DFT results

Compound & System & Theory & Remark & Lowest formation energy plus long-range migration barrier (charge +1) [eV] \\
\hline
a-In-Zn-O (In:Zn = 1:3) containing an H_i defect & E$_{F}$ at CBM, ½H$_{2}$ as reference state, 153-atom structure no. 2 & hybrid DFT (HSE06) & a learned potential made the glass; the activation energy is too high, to judge by measurements & 0.07 \\
interstitial H in amorphous InGaZnO4 (cooled at 3 K/ps) & 168-atom sample no. 1, Fermi level at the conduction band minimum, against ½H2 & DFT (r2SCAN) & a learned potential made the glass; the activation energy is too high, to judge by measurements; corrected for the glass's own relaxation & 0.10 \\
H_i defect in amorphous In-Ga-Mg oxide, cation ratio In:Ga:Mg = 1:1:1 & E$_{F}$ at CBM, ½H$_{2}$ as reference state, 154-atom structure no. 5 & hybrid DFT (HSE06) & a learned potential made the glass; the activation energy is too high, to judge by measurements on In-Ga-Zn oxides & 0.80 \\
interstitial H in amorphous In2O3 & 180-atom sample no. 2, Fermi level at the conduction band minimum, against ½H2 & HISS & a learned potential made the glass; the activation energy is too high, to judge by measurements & -0.08 \\
a-Sn-Zn-O (Sn:Zn = 1:2) containing an H_i defect & E$_{F}$ at CBM, ½H$_{2}$ as reference state, 154-atom structure no. 3 & hybrid DFT (HSE06) & a learned potential made the glass; the activation energy is too high, to judge by measurements on In-Ga-Zn oxides & 0.28 \\
a-In-Zn-O (In:Zn = 5:1) containing an H_i defect & E$_{F}$ at CBM, ½H$_{2}$ as reference state, 174-atom structure no. 4 & HISS & a learned potential made the glass; the activation energy is too high, to judge by measurements & 0.16 \\
interstitial H in amorphous In-Ga oxide (In:Ga = 3:1) & 180-atom sample no. 1, Fermi level at the conduction band minimum, against ½H2 & HISS & a learned potential made the glass; the activation energy is too high, to judge by measurements & 0.25 \\